| Compound | Space group | System | Functional | Result |
|---|---|---|---|---|
| Eu2PBr | R-3m | (11-20)-oriented surface, 6.3 Å film | DFT-PBEsol | mean distance to the nearest neighbour 2.880 Å; distance between the film's outermost nuclei 4.154 Å; shortest distance between two atoms 2.799 Å |
| BaCuSF | P4/nmm | (100)-oriented surface, 12.1 Å film | DFT-HSE06 | mean distance to the nearest neighbour 2.429 Å; distance between the film's outermost nuclei 10.93 Å; shortest distance between two atoms 2.246 Å |
| Pb5STe4 | C2/m | (010)-oriented surface, 9.0 Å film | DFT-HSE06 | mean distance to the nearest neighbour 2.949 Å; distance between the film's outermost nuclei 7.270 Å; shortest distance between two atoms 2.727 Å |
| Rh3Pd | P4/mmm | (110)-oriented surface, 7.6 Å film | DFT-r2SCAN | mean distance to the nearest neighbour 2.633 Å; distance between the film's outermost nuclei 5.819 Å; shortest distance between two atoms 2.607 Å |
| Ti6CoS2 | P-62m | (10-10)-oriented surface, 11.6 Å film | DFT-PBEsol | mean distance to the nearest neighbour 2.428 Å; distance between the film's outermost nuclei 10.06 Å; shortest distance between two atoms 2.278 Å |
| AuGa | Pnma | (100)-oriented surface, 12.1 Å film | DFT-r2SCAN | mean distance to the nearest neighbour 2.600 Å; distance between the film's outermost nuclei 11.20 Å; shortest distance between two atoms 2.576 Å |
| ScAgTe2 | R3m | (11-20)-oriented surface, 6.3 Å film | DFT-HSE06 | mean distance to the nearest neighbour 2.781 Å; distance between the film's outermost nuclei 4.664 Å; shortest distance between two atoms 2.715 Å |
| LiTl2TiCl6 | R-3 | (10-10)-oriented surface, 4.0 Å film | DFT-r2SCAN | mean distance to the nearest neighbour 2.478 Å; distance between the film's outermost nuclei 3.519 Å; shortest distance between two atoms 2.232 Å |
| Hf2TiIrO8 | Cmm2 | (100) surface, 10.0 Å film | DFT-r2SCAN | mean distance to the nearest neighbour 1.948 Å; distance between the film's outermost nuclei 9.253 Å; shortest distance between two atoms 1.790 Å |
| MgAgCuIn | F-43m | (110)-oriented surface, 9.2 Å film | DFT-r2SCAN | mean distance to the nearest neighbour 2.745 Å; distance between the film's outermost nuclei 7.784 Å; shortest distance between two atoms 2.688 Å |
| MnFe2Ni4Ga | Amm2 | - | DFT-PBEsol | mean distance to the nearest neighbour 2.469 Å; lattice constant a 4.117 Å; lattice constant b 5.038 Å; lattice constant c 8.634 Å; mean distance from Fe to its 12 nearest neighbours 2.515 Å; mean distance from Ni to its 12 nearest neighbours 2.510 Å |
| Mg5Pt6Al | Immm | (001)-oriented surface, 6.2 Å film | DFT-r2SCAN | mean distance to the nearest neighbour 2.626 Å; distance between the film's outermost nuclei 4.707 Å; shortest distance between two atoms 2.519 Å |
| Hf3Zr2S4Se6 | Cm | sheet, 1 layer | HSE06+D3 | mean distance to the nearest neighbour 2.596 Å; height between the outermost atoms 3.260 Å; lattice constant a 3.711 Å; lattice constant b 32.11 Å |
| NbW2Mo | Fm-3m | (110)-oriented surface, 4.5 Å film | DFT-r2SCAN | mean distance to the nearest neighbour 2.607 Å; distance between the film's outermost nuclei 2.432 Å; shortest distance between two atoms 2.580 Å |
| Zr3Ir2PdAl3 | - | (10-10)-oriented slab, about 12 Å thick (on the ordered crystal's own axes), with Ta for the outermost Zr | DFT-PBEsol | mean distance to the nearest neighbour 2.616 Å; height between the outermost atoms 10.45 Å; distance from a replaced site to the nearest atom of the rest of the film 2.548 Å |
| Co4Ni | Immm | (010) surface, 3.5 Å film | DFT-PBEsol | mean distance to the nearest neighbour 2.353 Å; distance between the film's outermost nuclei 1.761 Å; shortest distance between two atoms 2.348 Å |